{"formula": "clean monoclinic HfO2(-111) surface", "case": "N atom (bonded to H and 2 Si, and to Hf of the surface) of intact adsorbed SiMe3(NHSiMe3), coverage 0.76 per nm²", "xc": "PBEsol ΔSCF on r²SCAN+rVV10 geometries", "remark": "not checked against measurements; at best metastable, as a reacted form is lower", "core-level N 1s binding-energy shift (relative to N bonded to H and 2 Si in gaseous SiMe3(NHSiMe3)) [eV]": 0.57}
{"formula": "clean TiN(100) surface", "case": "N atom (bonded to H and 2 C, and to Ti of the surface) of intact adsorbed HNMe2, coverage 0.86 per nm²", "xc": "PBEsol ΔSCF on r²SCAN+rVV10 geometries", "remark": "not checked against measurements; the hole is probably overscreened in this small cell", "core-level N 1s binding-energy shift (relative to N bonded to H and 2 C in gaseous HNMe2, after adding the adsorbate-free surface's work function) [eV]": -1.02}
{"formula": "β-Si3N4(0001) surface with 6.0 NH2 and 6.0 NH groups per nm²", "case": "N atom (bonded to H, and to N of the surface; accepting 2 H bonds from N) of intact adsorbed NH, coverage 0.67 per nm²", "xc": "PBEsol ΔSCF on r²SCAN+rVV10 geometries", "remark": "not checked against measurements; at best metastable, as a reacted form is lower", "core-level N 1s binding-energy shift (relative to N bonded to 3 H in gaseous NH3) [eV]": -3.85}
{"formula": "SiO2 on the Si3N4 substrate", "case": "N atom (bonded to 3 Si at 1.67 to 1.78 Å; 2.8 Å from the defect's centre; 6.5 Å into the amorphous Si3N4 from the interface) at an N vacancy (charge +1; 4.6 Å into the amorphous Si3N4 from the interface) in a stack", "xc": "HSE06 ΔSCF", "remark": "atoms' shifts narrowly missed their lab check; one small model of the interface", "core-level N 1s binding-energy shift (relative to the same atom without the defect) [eV]": 0.15}
{"formula": "clean NiAl(110) surface", "case": "N atom (bonded to 3 C and Al) of intact adsorbed AlH3(NMe3), coverage 1.08 per nm²", "xc": "r²SCAN ΔSCF on r²SCAN+rVV10 geometries", "remark": "not checked against measurements; the hole is probably overscreened in this small cell", "core-level N 1s binding-energy shift (relative to N bonded to 3 C and Al in gaseous AlH3(NMe3), after adding the adsorbate-free surface's work function) [eV]": -0.25, "final-state (screening) part of the N 1s shift (relative to N bonded to 3 C and Al in gaseous AlH3(NMe3), after adding the adsorbate-free surface's work function) [eV]": -1.74}
{"formula": "Ir(111)-(2×2) with 0.25 ML of O in fcc sites", "case": "N atom (bonded to 2 C and Hf; N-C 1.45 Å, N-Hf 2.09 Å) of intact adsorbed HfCp(NMe2)3, coverage 0.98 per nm²", "xc": "r²SCAN ΔSCF on r²SCAN+rVV10 geometries", "remark": "not checked against measurements; the hole is probably overscreened in this small cell; a charge-transfer final state, so the main line may lie higher", "core-level N 1s binding-energy shift (relative to N bonded to 2 C and Hf in gaseous HfCp(NMe2)3, after adding the adsorbate-free surface's work function) [eV]": 0.28, "final-state (screening) part of the N 1s shift (relative to N bonded to 2 C and Hf in gaseous HfCp(NMe2)3, after adding the adsorbate-free surface's work function) [eV]": -1.47}
{"formula": "bare C54-TiSi2(001)", "case": "N atom (bonded to N, and to Si and 2 Ti of the surface; one of 2 alike) of intact adsorbed N2, coverage 0.64 per nm²", "xc": "r²SCAN ΔSCF on r²SCAN+rVV10 geometries", "remark": "not checked against measurements; the thin slab distorts; the surface is metastable, as it has a lower form; a bond of the surface opens", "core-level N 1s binding-energy shift (relative to N bonded to N in gaseous N2, after adding the adsorbate-free surface's work function) [eV]": -8.03, "initial-state part of the N 1s shift (relative to N bonded to N in gaseous N2, after adding the adsorbate-free surface's work function) [eV]": -1.87, "final-state (screening) part of the N 1s shift (relative to N bonded to N in gaseous N2, after adding the adsorbate-free surface's work function) [eV]": -6.16}
{"formula": "clean Mo(110) surface", "case": "N atom (in C2H6N; bonded to 2 C, and to 2 Mo of the surface) of the adsorbed product of the step Ta(NMe2)5 → Ta(NMe2)4* + NMe2*, coverage 0.89 per nm²", "xc": "RPBE ΔSCF on r²SCAN+rVV10 geometries", "remark": "not checked against measurements; the product may have lower forms", "core-level N 1s binding-energy shift (relative to N bonded to 2 C and Ta in gaseous Ta(NMe2)5, the mean over its unlike such atoms, after adding the adsorbate-free surface's work function) [eV]": 0.27}
{"formula": "gallium(III) nitride (GaN)", "case": "Ga on the N site (Ga_{N}), charge +4, atom: N with 5 Ga at 1.97 to 2.13 Å, 2.1 Å from the defect", "xc": "r²SCAN ΔSCF", "remark": "such values missed their lab check", "core-level N 1s binding-energy shift (relative to the perfect crystal) [eV]": 2.04, "initial-state part of the N 1s shift (relative to the perfect crystal) [eV]": 2.40, "final-state (screening) part of the N 1s shift (relative to the perfect crystal) [eV]": -0.36}
{"formula": "clean Ge(100)-p(2×2) surface with asymmetric dimers", "case": "N atom (in C6H18HfN3; bonded to 2 C and Hf; one of 2 alike) of the adsorbed product of the step Hf(NMe2)4 → Hf(NMe2)3* + NMe2*, coverage 0.78 per nm²", "xc": "r²SCAN ΔSCF on r²SCAN+rVV10 geometries", "remark": "not checked against measurements; the product may have lower forms", "core-level N 1s binding-energy shift (relative to N bonded to 2 C and Hf in gaseous Hf(NMe2)4) [eV]": 0.29, "initial-state part of the N 1s shift (relative to N bonded to 2 C and Hf in gaseous Hf(NMe2)4) [eV]": 1.87, "final-state (screening) part of the N 1s shift (relative to N bonded to 2 C and Hf in gaseous Hf(NMe2)4) [eV]": -1.58}
{"formula": "orthorhombic Hf0.5Zr0.5O2 capacitor with TiN(111) electrodes and an excess of 5.6 oxygen atoms per nm²", "case": "N atom (bonded to 5 Ti at 2.00 to 2.15 Å; 2.1 Å from the defect's centre; 1.1 Å into the electrode from the electrode's outer plane that the polarization points towards) (the higher in binding energy of 2 such) at a Ti vacancy (in the electrode's outer plane that the polarization points towards) in a stack", "xc": "LAK ΔSCF on r²SCAN geometries", "remark": "atoms' shifts narrowly missed their lab check; one small model of the interface; the oxide has a head-to-head domain wall", "core-level N 1s binding-energy shift (relative to the same atom without the defect) [eV]": -0.67}
{"formula": "dehydrated a-SiO2 (strained, exposed Si sites, 1.4 free OH nm⁻²)", "case": "N atom (bonded to 3 H, and to Si of the surface) of intact adsorbed NH3, coverage 0.69 per nm²", "xc": "r²SCAN ΔSCF on r²SCAN+rVV10 geometries", "remark": "not checked against measurements; one small patch, and a learned potential made the glass; the surface is metastable, as it has a lower form", "core-level N 1s binding-energy shift (relative to N bonded to 3 H in gaseous NH3) [eV]": 2.89, "initial-state part of the N 1s shift (relative to N bonded to 3 H in gaseous NH3) [eV]": 4.06, "final-state (screening) part of the N 1s shift (relative to N bonded to 3 H in gaseous NH3) [eV]": -1.17}
{"formula": "Si4O5N2-on-silicon system with (001) substrate orientation", "case": "N atom (bonded to 1 H at 1.05 Å and 3 Si at 1.84 to 1.89 Å; bonded to the added H; 0.1 Å into the amorphous Si4O5N2 from the interface) at interstitial H (charge +1; at the interface) in a stack", "xc": "r²SCAN ΔSCF on HSE06 geometries", "remark": "atoms' shifts narrowly missed their lab check; one small model of the interface", "core-level N 1s binding-energy shift (relative to the same atom without the defect) [eV]": 2.35}
{"formula": "amorphous Al2O3 with 7.2 F per nm²", "case": "N atom (bonded to N and O) of intact adsorbed N2O, coverage 0.90 per nm²", "xc": "PBEsol ΔSCF on r²SCAN+rVV10 geometries", "remark": "not checked against measurements; one small patch, and a learned potential made the glass; the surface is metastable, as it has a lower form; less sure, as electrons probably drifted into a level that the hole pulls down", "core-level N 1s binding-energy shift (relative to N bonded to N and O in gaseous N2O) [eV]": 0.17}
{"formula": "bare Rh(111)", "case": "N atom (in C6H18HfN3; bonded to 2 C and Hf, and to Rh of the surface; one of 2 alike) of the adsorbed product of the step Hf(NMe2)4 → Hf(NMe2)3* + NMe2*, coverage 1.01 per nm²", "xc": "r²SCAN ΔSCF on r²SCAN+rVV10 geometries", "remark": "not checked against measurements; the product may have lower forms", "core-level N 1s binding-energy shift (relative to N bonded to 2 C and Hf in gaseous Hf(NMe2)4, after adding the adsorbate-free surface's work function) [eV]": 0.66, "initial-state part of the N 1s shift (relative to N bonded to 2 C and Hf in gaseous Hf(NMe2)4, after adding the adsorbate-free surface's work function) [eV]": 3.04, "final-state (screening) part of the N 1s shift (relative to N bonded to 2 C and Hf in gaseous Hf(NMe2)4, after adding the adsorbate-free surface's work function) [eV]": -2.38}
{"formula": "clean Ru(0001) surface", "case": "N atom (bonded to 2 C and Hf, and to Ru of the surface; one of 3 alike) of intact adsorbed HfCp(NMe2)3, coverage 0.99 per nm²", "xc": "RPBE ΔSCF on r²SCAN+rVV10 geometries", "remark": "not checked against measurements", "core-level N 1s binding-energy shift (relative to N bonded to 2 C and Hf in gaseous HfCp(NMe2)3, after adding the adsorbate-free surface's work function) [eV]": 0.94}
{"formula": "clean RuAl(110) surface", "case": "N atom (bonded to C and N, and to Ru of the surface) of intact adsorbed benzotriazole, coverage 1.00 per nm²", "xc": "r²SCAN ΔSCF on r²SCAN+rVV10 geometries", "remark": "not checked against measurements", "core-level N 1s binding-energy shift (relative to N bonded to N and C in gaseous benzotriazole, after adding the adsorbate-free surface's work function) [eV]": -1.12, "initial-state part of the N 1s shift (relative to N bonded to N and C in gaseous benzotriazole, after adding the adsorbate-free surface's work function) [eV]": 2.30, "final-state (screening) part of the N 1s shift (relative to N bonded to N and C in gaseous benzotriazole, after adding the adsorbate-free surface's work function) [eV]": -3.42}
{"formula": "Si(100)-(2×1) with two H atoms per dimer, one at each end", "case": "N atom (in C3H8N; bonded to 2 C, and to Si of the surface) of the adsorbed product of the step Si-H* + Hf(NEtMe)4 → Si-NEtMe* + HfH(NEtMe)3, coverage 0.85 per nm²", "xc": "HSE06 ΔSCF on r²SCAN+rVV10 geometries", "remark": "not checked against measurements; the product may have lower forms", "core-level N 1s binding-energy shift (relative to N bonded to 2 C and Hf in gaseous Hf(NEtMe)4) [eV]": -0.14}
{"formula": "aluminum nitride (AlN)", "case": "B-on-Al substitution next to a vacancy on the Al sublattice (B_{Al}–V_{Al}), charge -3, atom: N with 3 Al at 1.78 to 1.79 Å, 2.1 Å from the defect", "xc": "r²SCAN ΔSCF", "remark": "such values missed their lab check", "core-level N 1s binding-energy shift (relative to the perfect crystal) [eV]": -3.07, "initial-state part of the N 1s shift (relative to the perfect crystal) [eV]": -2.99, "final-state (screening) part of the N 1s shift (relative to the perfect crystal) [eV]": -0.08}
{"formula": "Si3N4/GaN (polar faces)", "case": "N atom (bonded to 3 Si at 1.74 to 1.78 Å; 2.9 Å from the defect's centre; 4.2 Å into the amorphous Si3N4 from the interface at the Ga face (0001) of GaN) at an N vacancy (charge 0; spin moment 1 μB; 5.1 Å into the amorphous Si3N4 from the interface at the Ga face (0001) of GaN) in a stack", "xc": "PBEsol ΔSCF on HSE06 geometries", "remark": "atoms' shifts narrowly missed their lab check; one small model of the interface; the mean of any spin-split line; includes a wider rearrangement of the stack; atoms move off their sites", "core-level N 1s binding-energy shift (relative to the same atom without the defect) [eV]": -0.01}
{"formula": "TaN(100) (cubic, clean, distorted)", "case": "N atom (in N2; bonded to N) of reacted N2O (split into N2 (on Ta) and O (on Ta)), coverage 0.65 per nm²", "xc": "r²SCAN ΔSCF on r²SCAN+rVV10 geometries", "remark": "not checked against measurements; the thin slab distorts; the surface is metastable, as it has a lower form; the slab is probably too thin, so it may be 0.4 eV off; other products may be lower", "core-level N 1s binding-energy shift (relative to N bonded to N and O in gaseous N2O, after adding the adsorbate-free surface's work function) [eV]": -10.13, "initial-state part of the N 1s shift (relative to N bonded to N and O in gaseous N2O, after adding the adsorbate-free surface's work function) [eV]": -3.89, "final-state (screening) part of the N 1s shift (relative to N bonded to N and O in gaseous N2O, after adding the adsorbate-free surface's work function) [eV]": -6.24}
{"formula": "clean CoSi2(111) surface with Si–Co–Si trilayer termination", "case": "N atom (bonded to 2 C and Sn) of intact adsorbed Sn(NMe2)4, coverage 0.91 per nm²", "xc": "RPBE ΔSCF on r²SCAN+rVV10 geometries", "remark": "not checked against measurements; partly dissociated, with a bond stretched by over 18%; at best metastable, as a reacted form is lower; the hole is probably overscreened in this small cell; a charge-transfer final state, so the main line may lie higher", "core-level N 1s binding-energy shift (relative to N bonded to 2 C and Sn in gaseous Sn(NMe2)4, after adding the adsorbate-free surface's work function) [eV]": -0.08}
{"formula": "Si3N4/Al0.25Ga0.75N (polar faces)", "case": "N atom (bonded to 3 Si at 1.73 to 1.86 Å; 3.0 Å from the defect's centre; 3.9 Å into the amorphous Si3N4 from the interface at the N face (000-1) of Al0.25Ga0.75N) at an N vacancy (charge +3; 1.8 Å into the amorphous Si3N4 from the interface at the N face (000-1) of Al0.25Ga0.75N) in a stack", "xc": "HSE06 ΔSCF", "remark": "atoms' shifts narrowly missed their lab check; one small model of the interface; includes this model's interface dipole", "core-level N 1s binding-energy shift (relative to the mean line inside the Al0.25Ga0.75N without the defect) [eV]": 1.58}
{"formula": "monoclinic IGZO (InGaZnO4)", "sg": "No. 10", "case": "N-on-O substitution next to a vacancy on the O sublattice (N_{O}–V_{O}), Ga and Zn ordered in rows, charge -1, on the O site with 2 Ga at 1.88 to 2.15 Å and 2 Zn at 1.97 Å and the O site with 2 Ga at 1.90 Å and 2 Zn at 1.99 to 2.34 Å, atom: N with 2 Ga at 1.86 to 1.90 Å and 2 Zn at 1.95 to 2.03 Å, part of the defect", "xc": "HSE06 ΔSCF on r²SCAN geometries", "remark": "such values missed their lab check", "core-level N 1s binding-energy shift (relative to N on O's site at charge -1) [eV]": 0.31}
{"formula": "cubic boron nitride (BN)", "sg": "No. 216", "case": "interstitial B (B_{i}), charge +1, atom: N with 4 B at 1.43 to 1.63 Å, 1.4 Å from the defect", "xc": "PBEsol ΔSCF on r²SCAN geometries", "remark": "such values missed their lab check", "core-level N 1s binding-energy shift (relative to the perfect crystal) [eV]": 0.89}
{"formula": "sandwich of non-crystalline HfO2 between TiN(001) slabs (oxygen content raised by 5.2 atoms per nm²)", "case": "N atom (bonded to 6 Ti at 2.08 to 2.33 Å; 3.0 Å from the defect's centre; 2.1 Å into the electrode from the electrode's outer plane) at O on N's site (4.3 Å into the electrode from the electrode's outer plane) in a stack", "xc": "LAK ΔSCF on r²SCAN geometries", "remark": "atoms' shifts narrowly missed their lab check; one small model of the interface; the stack has a lower, rebuilt form", "core-level N 1s binding-energy shift (relative to the same atom without the defect) [eV]": 0.10}
{"formula": "bare NiSi(010), in the setting Pnma, whose b is the shortest axis", "case": "N atom (bonded to 2 C and Si, and to Si of the surface) of intact adsorbed SiH3(NiPr2), coverage 0.89 per nm²", "xc": "PBEsol ΔSCF on r²SCAN+rVV10 geometries", "remark": "not checked against measurements; the thin slab distorts; the surface is metastable, as it has a lower form", "core-level N 1s binding-energy shift (relative to N bonded to 2 C and Si in gaseous SiH3(NiPr2), after adding the adsorbate-free surface's work function) [eV]": 0.38}
{"formula": "Si2N2O-on-silicon system with (001) substrate orientation", "case": "N atom (bonded to 1 H at 1.01 Å and 2 Si at 1.73 to 1.74 Å; 0.9 Å into the amorphous Si2N2O from the interface) in a stack", "xc": "r²SCAN ΔSCF on HSE06 geometries", "remark": "atoms' shifts narrowly missed their lab check; one small model of the interface", "core-level N 1s binding-energy shift (relative to the mean line inside the amorphous Si2N2O) [eV]": -0.33}
{"formula": "rutile SnO2", "sg": "P42/mnm", "case": "F on O's site next to N on O's site, charge 0, atom: N with 3 Sn at 2.00 to 2.03 Å, part of the defect", "xc": "PBEsol ΔSCF on r²SCAN geometries", "remark": "such values missed their lab check", "core-level N 1s binding-energy shift (relative to N on O's site at charge -1) [eV]": 0.74}